AgAuCl₃Cs₂I₃ in Amm2, #38 (ordered Amm2 structure with 33% unlike-atom pairs) was studied in r²SCAN (remark: doubtful: it includes the strain energy of another functional's geometry), where its E − E(Fmm2 ordering) equals -5.171 meV/atom. Within GGA-PBE, kesterite CZTS is found to have a lattice constant a of 5.472 angstrom, a lattice parameter c of 10.94 angstrom, a crystallographic density Dx of 4.455 g/cm³ and an avg. NN distance rNN of 2.345 angstrom. Experimentally, it has a = 5.434 Å (tetragonal) and a density of 4.564 g/cm³ (kesterite, 300 K, X-ray). scandium(III) selenide in Pnma, #62 was studied in GGA-PBE (remark: doubtful: the gap is so narrow that the bands may be inverted), where its directionally averaged hole effective mass (harmonic mean) equals 0.560 m_0. CaFeO₂ in P4/mmm, #123 was studied in PW91+U, where its DOS at EF equals 0.023 states/eV per atom, its near-EF spin polarization equals 63.16 % and its highest spin magnetic moment among all atomic sites equals 3.722 μB. GeSiW in Cmcm, #63 (-1% (010) biaxial strain) was studied in GGA-PBEsol, where its strain energy equals 4.418 meV/atom and its average in-plane stress (tensile positive) equals -5.031 GPa. Within PBE+D3, BrCdHgP in Pmm2, #25 (+1.5% uniaxial deformation along [010]) is found to have a calculated band-gap energy of 0.92 eV. Ti3Co3Ge2Si in P-6 (+1.5% biaxial strain in the (10-10) plane, other dimensions held) was studied in MACE-MPA-0 (machine-learned potential), where its strain energy equals 7.395 meV/atom and its average in-plane stress (tensile positive) equals 5.595 GPa. Ag₅I₂N in R-3m, #166 was studied in r²SCAN, where its density of electronic states g(E) within roughly 0.2 eV on either side of the Fermi level equals 0.149 states/eV per atom. Within rev-vdW-DF2, CdGeSb₂Te₅ in P3m1, #156 ((0001) in-plane biaxial strain of -2.25%, no out-of-plane cell relaxation) is found to have an avg. NN distance rNN of 2.982 angstrom, a shortest Cd–neighbor distance in the first coordination shell of 2.987 angstrom and a maximum distance from Cd to its first-shell neighbors of 3.004 angstrom. Within GGA-PBE, Cu₃Ni₂ in C2/m, #12 (-2% (001) biaxial strain) (remark: doubtful) is found to have a density of electronic states g(E) within roughly 0.2 eV on either side of the Fermi level of 0.748 states/eV per atom. Cd4Se2STe in Pmm2 was studied in GGA-PBE, where its average volume per atom equals 30.3 Å³ per atom. Within GGA-PBE, Si₂TaV in R-3m, #166 is found to have an E_form of -0.03 eV atom⁻¹.